DFT results

We ran HSE06 hybrid DFT on a Va$_{In}^{0}$ center in ordered In$_{0.25}$Ga$_{0.75}$P$_{0.75}$Sb$_{0.25}$ (space group Pmm2) (relative to the pure elements, supercell of 32 atoms) (remark: doubtful: it includes the strain energy of another functional's geometry) and found that its formation energy is 1.91 eV.
When a Va$_{Ge}^{0}$ center in Sr$_5$Ge$_2$Si (space group I4/mcm) (relative to the pure elements, supercell of 32 atoms) is calculated with HSE06 hybrid DFT (remark: doubtful: it includes the strain energy of another functional's geometry), the formation energy is 1.86 eV.
When a H$_{i}^{0}$ center in PdIrSi (space group F$\bar{4}$3m) (relative to the pure elements, supercell of 48 atoms) is calculated with r²SCAN+D3(BJ), the formation energy is 0.54 eV.
We ran vdW-DF on a Va$_{Te}^{0}$ center (site 6 of 6) in HgCd$_4$MgTe$_6$ (space group Cm) (relative to the pure elements, supercell of 36 atoms) (remark: doubtful: it includes the strain energy of another functional's geometry) and found that its formation energy is 1.25 eV.
When a Va$_{Pd}^{0}$ center (site 2 of 4) in In$_3$Pd$_7$ (space group C2/m) (in the palladium-rich limit, using a cell of 30 atoms) is calculated with r2SCAN meta-GGA, the formation energy is 1.10 eV.
We ran r2SCAN meta-GGA on a Zr$_{Pd}^{0}$ center (site 4 of 4) in Pd$_9$Zr$_2$Ge (space group P4/mmm) (relative to the pure elements, supercell of 24 atoms) and found that its formation energy is 0.34 eV.
When a neutral Zn vacancy (site 1 of 3) in CaZn11 (space group I41/amd) (24-atom cell, Ca-rich) is calculated with OFR2 (remark: doubtful: it includes the strain energy of another functional's geometry), the formation energy is 0.47 eV.
We ran SevenNet-l3i5 (machine-learned potential) on a neutral Al-on-Sb antisite (site 3 of 3) in InAl5As3Sb3 (space group P3m1) (36-atom cell, from the pure elements) and found that its formation energy is 1.72 eV.
When a Ga$_{As}^{0}$ center (site 2 of 3) in AlGa$_5$As$_6$ (space group P31m) (relative to the pure elements, supercell of 36 atoms) is calculated with HSE06 hybrid DFT (remark: doubtful: it includes the strain energy of another functional's geometry), the formation energy is 2.96 eV.
We ran HSE06 hybrid DFT on a H$_{i}^{0}$ center in Nb$_5$SiAs$_2$ (space group C2/c) (relative to the pure elements, supercell of 32 atoms) (remark: doubtful: it includes the strain energy of another functional's geometry) and found that its formation energy is 0.12 eV.
When a Va$_{Ir}^{0}$ center in Al$_6$IrLa (space group P4/mmm) (relative to the pure elements, supercell of 32 atoms) is calculated with r²SCAN+SOC, the formation energy is 3.73 eV.
When a Va$_{Pd}^{0}$ center (site 2 of 4) in Al$_2$Pd$_9$Ti (space group P4/mmm) (relative to the pure elements, supercell of 48 atoms) is calculated with r2SCAN meta-GGA, the formation energy is 1.37 eV.
We ran r2SCAN meta-GGA on a Va$_{Ta}^{0}$ center in Ta$_2$CaO$_6$ (space group C2/m) (relative to the pure elements, supercell of 36 atoms) and found that its formation energy is 14.81 eV.
We ran r²SCAN+rVV10 on a Cu$_{Pt}^{0}$ center in Cu$_5$NiPt$_2$ (space group Pbam) (relative to the pure elements, supercell of 32 atoms) and found that its formation energy is 0.55 eV.
When a H$_{i}^{0}$ center in Pd$_3$YSe$_4$ (space group Pm$\bar{3}$n) (relative to the pure elements, supercell of 32 atoms) is calculated with r2SCAN meta-GGA, the formation energy is 1.76 eV.
When a W$_{Nb}^{0}$ center (site 2 of 2) in Al$_{12}$WNb$_2$Ti (space group Cmm2) (relative to the pure elements, supercell of 48 atoms) is calculated with r2SCAN meta-GGA, the formation energy is 1.17 eV.